Simulation summary

r2SCAN+rVV10 gives YOBr3 in P21, No. 4 a computed band gap of 1.9 eV. r2SCAN+U predicts that CrAlLi6O4F4 in P2/c, No. 13 has a computed band gap of 4.2 eV. HSE06 hybrid DFT gives K4CsSbTe in P4/mmm, No. 123 a computed band gap of 1.2 eV. r2SCAN meta-GGA predicts that Pd4Be3 in P4/mmm has a computed band gap of 0.0 eV. r2SCAN meta-GGA gives Li5Si3B5O16 in P-4, No. 81 a computed band gap of 7.0 eV. r2SCAN+rVV10 predicts that LiBeP in R-3m has a computed band gap of 1.4 eV. r2SCAN+rVV10 predicts that BiAgLi2Se3 in Cc, No. 9 has a computed band gap of 1.3 eV. HSE06 hybrid DFT gives AlBe7Li5K8F30 in Pmm2, No. 25 a computed band gap of 8.3 eV. HSE06 hybrid DFT predicts that MgIBr in P3m1 has a computed band gap of 4.2 eV. r2SCAN meta-GGA predicts that SrGa2AsH2 in C2 (no spin) has a computed band gap of 1.3 eV. r2SCAN+rVV10 predicts that TlLi2B2 in R-3m, No. 166 has a computed band gap of 0.0 eV. HSE06 hybrid DFT gives NbTlOI4 in C2, No. 5 a computed band gap of 1.0 eV. r2SCAN meta-GGA gives M-TaSmO4 (remark: 4f levels left out) a computed band gap of 4.6 eV. In experiments on TaSmO4 (C2/c), the optical gap is 3.68 eV (diffuse reflectance). r2SCAN+rVV10 gives Cu3Se2 in P-421m a computed band gap of 0.0 eV. HSE06 hybrid DFT gives La2NIBr2 in Ima2 a computed band gap of 4.0 eV. HSE06 hybrid DFT gives BaSrS2 in R-3m a computed band gap of 3.2 eV. r2SCAN meta-GGA gives Pt4Pd3Ir3H2 in R-3m, No. 166 a computed band gap of 0.0 eV. r2SCAN meta-GGA predicts that InAlTe3 in Cc has a computed band gap of 1.2 eV. DFT (PBEsol) predicts that ZrTiGa in P63/mmc has a computed band gap of 0.0 eV. HSE06 hybrid DFT predicts that CdCsF3 in P63/mmc, No. 194 has a computed band gap of 6.2 eV. HSE06 hybrid DFT predicts that NaAlH4 in I41/a has a computed band gap of 5.8 eV. r2SCAN meta-GGA gives RhLi2P2 in Cmce, No. 64 a computed band gap of 0.0 eV. r2SCAN meta-GGA gives LaGeAsO6 in P312 a computed band gap of 4.7 eV. HSE06 hybrid DFT gives BeZn6Li7N7 in R3, No. 146 a computed band gap of 2.4 eV. r2SCAN+rVV10 gives NaK2P in F-43m, No. 216 a computed band gap of 1.6 eV. HSE06 hybrid DFT gives NaSbP2S6 in P21, No. 4 a computed band gap of 3.0 eV. r2SCAN+rVV10 gives CuMgCa in Pnma, No. 62 a computed band gap of 0.0 eV. HSE06 hybrid DFT predicts that CuLi2Sb in F-43m, No. 216 has a computed band gap of 0.9 eV. GW (G0W0 from r2SCAN) predicts that TaO2Br in Cmcm, No. 63 has a computed band gap of 3.6 eV. G0W0 with spin-orbit coupling gives Sr2NaSbO in Pmma, No. 51 a computed band gap of 2.1 eV. DD-r2SCANH with spin-orbit coupling gives BiSbSeS2 in R3m, No. 160 a computed band gap of 0.7 eV. r2SCAN meta-GGA predicts that Sc2B in R-3m, No. 166 has a computed band gap of 0.0 eV.